DFT results

Calculations on LaHg₂ (No. 191) with PBE yield a computed band gap of 0.00 eV.

With r2SCAN, we obtain for Pb₂CoTaO₆ (No. 225) a net magnetic moment μ of 0.00 μ_B/atom.

With r2SCAN, we obtain for Cr3Si (Pm-3n) (no spin) a density of 6.80 g/cm^3, an E_coh of 3.94 eV atom⁻¹ and a DOS at the Fermi level of 0.64 per eV per atom. As measured, Cr3Si (A15, Pm-3n) has a density of 6.43 g/cm³.

Calculations on NaMnCl3 (R-3) with r2SCAN+U+rVV10 yield a heat of formation of -1.81 eV atom⁻¹. Experimentally, it has a formation enthalpy of -214.5 kcal/mol (298 K, solution calorimetry).

With r2SCAN, we obtain for Rb₂LaNb₂O₇Cl (No. 123) a bulk elastic modulus of 61 GPa.

Calculations on Mg9Cr2Sb2Se7 (I4/mmm) with r2SCAN+rVV10 yield a maximum local moment m_max of 3.44 Bohr magnetons, a μ_0M of 0.00 T, an absolute spin polarisation at the Fermi level of 0.0 % and an energy of the lowest non-ferromagnetic order relative to the ferromagnetic state of -383 meV per magnetic atom.

With r2SCAN+rVV10, we obtain for Na₄TiFe₂As₄ (No. 121) a heat of formation of -0.50 eV atom⁻¹.

Calculations on Pb2FeNbO6 (Amm2) with r2SCAN+U yield a maximum local moment m_max of 3.88 Bohr magnetons, a μ_0M of 0.00 T and an energy of the lowest non-ferromagnetic order relative to the ferromagnetic state of -244 meV per magnetic atom. In the lab, PbFe0.5Nb0.5O3 (alloy, rhombohedral perovskite, R3) shows an ordered moment of 0.8 μB (polycrystal, for Fe, 77 K, neutron diffraction).

Calculations on Ba₂MgUO₆ (No. 225) with HSE06 yield a net magnetic moment μ of 0.00 μ_B/atom.

Calculations on WMoF6 (P4/mmm) with HSE06 yield a computed minimum direct energy gap of 3.16 eV and a density of 4.78 g/cm^3.

With r2SCAN+rVV10, we obtain for SnIF (Pnma) a volume per atom of 26.6 Å3/atom.

Calculations on Li6Sb (Immm) with PBE yield a heat of formation of -0.22 eV atom⁻¹.

With r2SCAN0, we obtain for LiBeCl₃ (No. 12) a volume per atom of 22.1 Å3/atom.

Calculations on LaMg₄Pt₂ (No. 136) with PBE yield a heat of formation of -0.70 eV atom⁻¹.

Calculations on LuNpSe₄ (No. 51) with r2SCAN+rVV10 yield a heat of formation of -1.66 eV atom⁻¹.

With r2SCAN, we obtain for LaNiZn₄ (No. 187) a heat of formation of -0.35 eV atom⁻¹.

With r2SCAN, we obtain for Ho₅In₃ (No. 140) a volume per atom of 28.3 Å3/atom.

With r2SCAN, we obtain for TiW3O8 (P1) a net magnetic moment μ of 0.00 μ_B/atom.

Calculations on SrGa2Se4 (Ama2) with HSE06 yield a computed band gap of 2.99 eV.

With r2SCAN+rVV10, we obtain for Rb₃TlAsTe₄ (No. 143) a first-step gravimetric O₂ capacity of 0.7 %.

Calculations on Mn2FePd6Cu (I-4m2) (transition: Néel) with PBE force theorem yield a Weiss constant θ from force-theorem J_ij of -450 K, a magnon bandwidth from the magnetic force theorem of 138 meV and a force-theorem magnon velocity of 12.3 km s⁻¹.

With PBEsol+DMFT at 600 K, paramagnetic, we obtain for perovskite potassium vanadium trifluoride (No. 221) (double counting: following, kelvin: 600) a DMFT spectral gap in the paramagnetic state of 4.1 eV, a largest screened local moment along one axis from paramagnetic DMFT of 3.0 Bohr magnetons and a highest DMFT-calculated instantaneous local moment along the quantization axis of 3.00 Bohr magnetons.

With Slack's formula on r2SCAN+rVV10's elastic constants, we obtain for Cs₂C₇N₁₀ (No. 1) a lattice thermal conductivity at 300 K from the Slack model of 0.2 W/mK.

With PBEsol+DMFT at 600 K, paramagnetic, we obtain for Na2Tl3MnO4 (P1) (double counting: following, kelvin: 600) a DMFT band gap in the paramagnetic phase of 1.8 eV, a largest screened local moment along one axis from paramagnetic DMFT of 3.9 Bohr magnetons and a highest DMFT-calculated instantaneous local moment along the quantization axis of 3.97 Bohr magnetons.